Calculated properties

[GGA-PBEsol] Na2LiPSe4 (I-4, no. 82): effective mass of electrons = 0.86 mₑ
[LDA] Sc2CF2, nanosheet: ionization potential (IP) = 5.27 eV
[r²SCAN] Ga2Al2N3P (R3m, no. 160): a-axis length = 3.281 angstrom, unit-cell edge length c = 33.04 angstrom, theoretical density = 4.307 g/cm³, average nearest-neighbour interatomic distance = 1.978 angstrom, shortest interatomic distance = 1.892 angstrom
[GGA-PBEsol] TiRuCoGe (F-43m), (110) surface, 8.4 Å film: electronic density of states near the Fermi level (within about 0.2 eV) = 0.475 states/eV per atom, largest local spin magnetic moment μ_spin = 0.000 μB
[GGA-PBEsol] barium silver copper sulfide BaAgCuS2 (Cmme, no. 67): V/N = 20.9 Å³ per atom
[HSE06] V-Mo-Au compound V2MoAu (P4/mmm, no. 123), (110) face, slab thickness = 6.6 Å (remark: doubtful: it includes the strain energy of another functional's geometry): surface formation energy = 2.19 J/m²
[LDA] antifluorite lithia: calculated largest energy gap near the Fermi level = 4.875 eV, calculated occupied-unoccupied gap = 4.875 eV; vs measured: band gap = 8.0 eV (single crystal)
[GGA-PBEsol] Rh-Au-Zn compound Rh3AuZn4 (Pmmm, no. 47), cadmium substituting for gold (Cd_Au), 1 of 4 replaced: substitutional energy = 0.50 eV
[r²SCAN] Nb-W-Mo compound Nb2W3Mo2 (R-3m, no. 166), neutral vacant tungsten site (Va_W) (next to 6 Mo and 2 W), calculated in a cell of 28 atoms: electronic density of states near the Fermi level (within about 0.4 eV) = 0.618 states/eV per atom
[r²SCAN+rVV10] magnesium nickel oxide MgNi2O4 (Cmcm, no. 63), neutral vacant nickel site (Va_Ni), calculated in a cell of 42 atoms: electronic density of states near the Fermi level (within about 0.4 eV) = 0.223 states/eV per atom, total spin moment per cell = 8 μB, largest local spin magnetic moment μ_spin = 1.141 μB
[HSE06] Ru-Ni-Al compound Ru2NiAl3 (P4/mmm, no. 123), (110) face, slab thickness = 8.4 Å: electronic density of states near the Fermi level (within about 0.2 eV) = 0.362 states/eV per atom
[r²SCAN+rVV10] lutetium cobalt hydride LuCoH3 (Cmcm, no. 63), neutral vacant hydrogen site (Va_H) (4-fold site), calculated in a cell of 30 atoms: electronic density of states near the Fermi level (within about 0.4 eV) = 0.198 states/eV per atom
[WC] Ag2CdSiS3Se (Cm, no. 8): effective mass of electrons = 0.16 mₑ
[HSE06+D3] silver cobalt chloride AgCoCl3 (Cmc21, no. 36), nanosheet, N = 2 layers (remark: not the ground state): average nearest-neighbour interatomic distance = 2.342 angstrom, thickness excluding van der Waals radii = 18.54 angstrom, average interlayer spacing = 10.35 angstrom
[r²SCAN] Zr-Nb-Bi compound Zr3NbBi (C2/m, no. 12), (001) face, slab thickness = 11.0 Å: average nearest-neighbour interatomic distance = 2.993 angstrom, film thickness (nucleus to nucleus) = 9.268 angstrom, shortest interatomic distance = 2.910 angstrom
[r²SCAN+D3(BJ)] Cu3P2O8 (R3, no. 146), tin substituting for phosphorus (Sn_P) (site 1 of 2), 1 of 4 replaced (remark: not the ground state): total spin moment per cell = 5 μB, largest local spin magnetic moment μ_spin = 0.663 μB
[r²SCAN+rVV10+SOC] La8As3Se5 (R-3m), Br substituting for Se (site 1 of 3), 1 in 10: electronic density of states near the Fermi level (within about 0.4 eV) = 0.487 states/eV per atom
[r²SCAN-L] yttrium tungsten oxide YWO4 (C2/c, no. 15), barium substituting for yttrium (Ba_Y), 1 of 4 replaced: electronic density of states near the Fermi level (within about 0.4 eV) = 0.296 states/eV per atom
[MS-B86bl] Mg2Cd6S3Se5 (Cm), Au substituting for Mg (site 1 of 2), 1 in 4 (remark: doubtful: the moment doesn't fit the electron count, so bands are partly filled on this k-mesh): total spin moment per cell = 0.797 μB, largest local spin magnetic moment μ_spin = 0.200 μB
[r²SCAN+D3(BJ)] SnO2 (P-3m1), sheet, 1 layer: average nearest-neighbour interatomic distance = 2.095 angstrom, thickness excluding van der Waals radii = 1.992 angstrom, a-axis length = 3.192 angstrom
[AM05] Zr-Ti-Fe compound ZrTi2Fe3 (P4/mmm, no. 123) (remark: doubtful): electronic density of states near the Fermi level (within about 0.4 eV) = 0.598 states/eV per atom
[HSE06] Tl2HfBr2I4 (C2/m, no. 12): V/N = 40.4 Å³ per atom
[PET-OMAD-S+D3(BJ) (machine-learned potential)] Al2BP2As (I-4m2), (100) surface, 5.5 Å film: surface formation energy = 1.26 J/m²
[GGA-PBEsol] La6CN2 (110) (P-1, no. 2), slab thickness = 12.4 Å (remark: doubtful: the cells may differ in a second way, such as a distortion that only some of them made, so their differences needn't come from the stated change): electronic density of states near the Fermi level (within about 0.2 eV) = 1.111 states/eV per atom
[BEEF-vdW] Sc-Ir-Co compound Sc6IrCo5 (C2/m, no. 12) (remark: doubtful): largest local spin magnetic moment μ_spin = 0.448 μB
[PBEsol+DMFT] manganese tin selenide MnSnSe4 (P2/m, no. 10), nanosheet, N = 2 layers: largest long-lived d-shell local moment in the paramagnetic state = 3.216 μB, maximum instantaneous local moment of a d shell = 3.440 μB
[r²SCAN] Mn3Fe5 (R-3m), (11-20) surface, 4.8 Å film (remark: doubtful): electronic density of states near the Fermi level (within about 0.2 eV) = 0.819 states/eV per atom, spin polarization near EF = -30.36 %, largest local spin magnetic moment μ_spin = 3.413 μB
[GGA-PBEsol] Au3InBi2 (C2/m), Zn substituting for In, 1 in 6: substitutional energy = 0.47 eV
[BEEF-vdW] thorium tantalum oxide ThTa2O7 (P-1, no. 2): calculated largest energy gap near the Fermi level = 2.831 eV, calculated occupied-unoccupied gap = 2.831 eV
[MS-B86bl] calcium lanthanum tantalum oxide Ca2LaTaO6 (R-3, no. 148): calculated largest energy gap near the Fermi level = 4.175 eV, calculated occupied-unoccupied gap = 4.175 eV
[mTASK] potassium sodium manganese hydride KNaMnH6 (F-43m, no. 216): magnetic moment = 0.33 μ_B/atom
[r²SCAN] lanthanum tin antimonide La10Sn3Sb3 (P-62m, no. 189), neutral vacant tin site (Va_Sn), calculated in a cell of 32 atoms: electronic density of states near the Fermi level (within about 0.4 eV) = 1.034 states/eV per atom